Calculated properties

Task: estimate the DFT (PBEsol) result for Ti4GaGeN2 (space group P-6m2).
Answer: D(E) averaged from about 0.2 eV below to about 0.2 eV above E_F 0.462 states/eV per atom, G_VRH 105.8 GPa, E_Hill 264.9 GPa, C11 294.3 GPa, C12 111.4 GPa and C13 120.4 GPa

Q: What does r²SCAN+D3(BJ)-ATM give for orthorhombic VTa (space group Cmmm, no. 65)?
A: The D(E) averaged from about 0.2 eV below to about 0.2 eV above E_F is 1.606 states/eV per atom, the mean Fermi speed is 4.093 10⁵ m/s, the Drude plasma energy ħω_p averaged over directions is 7.764 eV and the direction-averaged ρλ is 4.066 10⁻¹⁶ Ω m².

Task: estimate the AM05 result for cubic TiTaMnNi (space group F-43m, no. 216).
Answer: D(E) averaged from about 0.2 eV below to about 0.2 eV above E_F 1.082 states/eV per atom and mean Fermi speed 2.884 10⁵ m/s

Task: estimate the DFT-LDA result for PtSe (space group R3m) (remark: doubtful).
Answer: D(E) averaged from about 0.2 eV below to about 0.2 eV above E_F 0.481 states/eV per atom

Q: What does DFT (PBEsol) give for LaRh2Pd4 (space group I4/mmm)?
A: The D(E) averaged from about 0.2 eV below to about 0.2 eV above E_F is 0.977 states/eV per atom, the G_VRH is 54.07 GPa, the E_Hill is 147.0 GPa, the C11 is 225.8 GPa, the C12 is 169.9 GPa and the C13 is 120.8 GPa.

Q: What does WC give for hexagonal Mo3Co2Ni (space group P-6m2, no. 187)?
A: The D(E) averaged from about 0.2 eV below to about 0.2 eV above E_F is 1.048 states/eV per atom, the spin polarisation of the electronic states near the Fermi level is -7.31 % and the highest spin magnetic moment among all atomic sites is 0.505 μ_B.

Q: What does revTPSS give for cubic IrAl2 (space group Fm-3m, no. 225)?
A: The D(E) averaged from about 0.2 eV below to about 0.2 eV above E_F is 0.420 states/eV per atom and the mean Fermi speed is 8.486 10⁵ m/s.

Task: estimate the HSE06 hybrid DFT result for AgB (space group I4/mmm).
Answer: D(E) averaged from about 0.2 eV below to about 0.2 eV above E_F 0.233 states/eV per atom and mean Fermi speed 9.778 10⁵ m/s

Q: What does DFT (PBEsol) give for W2Co3Al (space group Cmmm) (-3.6% biaxial strain in the (001) plane)?
A: The D(E) averaged from about 0.2 eV below to about 0.2 eV above E_F is 0.954 states/eV per atom, the E_strain is 42.52 meV/atom and the average of the two in-plane principal stresses (tension taken as positive) is -13.60 GPa.

Q: What does rev-vdW-DF2 give for orthorhombic Hf3TaN4 (space group Pmm2, no. 25) (uniaxially strained by +1.5% along [100])?
A: The D(E) averaged from about 0.2 eV below to about 0.2 eV above E_F is 0.311 states/eV per atom.

Q: What does rSCAN give for tetragonal PdB (space group P4/nmm, no. 129) (remark: doubtful: the k-mesh, or the interpolation on it, may be too coarse)?
A: The D(E) averaged from about 0.2 eV below to about 0.2 eV above E_F is 0.238 states/eV per atom and the mean Fermi speed is 4.906 10⁵ m/s.

Task: estimate the HSEsol result for Mo3Ni (space group Cmmm).
Answer: D(E) averaged from about 0.2 eV below to about 0.2 eV above E_F 0.634 states/eV per atom and mean Fermi speed 5.732 10⁵ m/s

Task: estimate the optB88-vdW result for hexagonal NbPtSi (space group P6_3mc, no. 186) (in the HfPtSi lattice).
Answer: D(E) averaged from about 0.2 eV below to about 0.2 eV above E_F 1.012 states/eV per atom

Task: estimate the optB88-vdW result for L12 TiIr3 (space group Pm-3m).
Answer: D(E) averaged from about 0.2 eV below to about 0.2 eV above E_F 0.687 states/eV per atom and mean Fermi speed 4.831 10⁵ m/s

Q: What does vdW-DF-C09 give for trigonal NbReSeTe3 (space group P3m1, no. 156)?
A: The D(E) averaged from about 0.2 eV below to about 0.2 eV above E_F is 0.811 states/eV per atom.

Task: estimate the SG4 result for hexagonal PtAu (space group P6_3/mmc, no. 194).
Answer: D(E) averaged from about 0.2 eV below to about 0.2 eV above E_F 0.599 states/eV per atom, mean Fermi speed 6.144 10⁵ m/s and total energy with respect to the CuPt structure type 17.36 meV/atom